r²SCAN gives Li2CoF6 (P42/mnm) a calculated min. direct gap of 1.14 eV.

r²SCAN+rVV10 gives AgMgScS₃ (#44) a volume of 18.6 Å³/atom.

GGA-PBE predicts that scheelite-type KReO₄ has a bulk modulus of 18 GPa. Experiment gives KReO4 (I41/a) a bulk modulus of 18 GPa.

r²SCAN+rVV10 gives KYAgTe4 (P4/nmm) a ΔHf of -0.95 eV/atom.

r²SCAN+U predicts that SrMn₃O₄ (#121) has a ρ_calc of 4.74 g/cm3 and an energy relative to competing phases of 67 meV per atom.

r²SCAN gives CsNa2AuTe2 (I4/mmm) a ρ_calc of 4.42 g/cm3, an energy relative to competing phases of 22 meV per atom and a cohesion energy of 2.76 eV/atom.

r²SCAN predicts that MnSbO₄ (#109) has a ρ_calc of 6.05 g/cm3, an energy relative to competing phases of 7 meV per atom, a cohesion energy of 4.64 eV/atom and a total density of states (TDOS) at EF of 0.12 per eV per atom.

r²SCAN gives Zn(OH)2 (P212121) a ΔHf of -1.28 eV/atom. Experimentally, it has a formation enthalpy of -153.5 kcal/mol (I, 298 K, stable form).

r²SCAN+rVV10 gives TaNiAl (#63) (remark: the magnetic order is undecided) a largest atom-resolved magnetic moment of 0.28 μB, a saturation magnetisation μ_0M_s of 0.00 T, a magnitude of the spin polarisation of the Fermi-level density of states of 0.0 % and a ferromagnetic stabilization energy relative to the lowest competing magnetic order of -3 meV per magnetic atom.

HSE predicts that Na₂CoO₃ (#63) has a largest atom-resolved magnetic moment of 2.98 μB, a saturation magnetisation μ_0M_s of 0.00 T and a ferromagnetic stabilization energy relative to the lowest competing magnetic order of -495 meV per magnetic atom.

r²SCANh predicts that PbLaO₂Cl (#63) has a magnetic moment of 0.00 μB per atom.

HSE gives LiAgS (#70) a calculated min. direct gap of 1.71 eV.

GGA-PBE predicts that VFeRu₂ (#225) has a ΔHf of -0.09 eV/atom.

r²SCAN gives NaIn₂ (#227) a magnetic moment of 0.00 μB per atom.

GGA-PBE predicts that LaMgCu2 (P63/mmc) has a ΔHf of -0.18 eV/atom.

r²SCAN gives AgSe₂ (#205) a volume of 23.1 Å³/atom.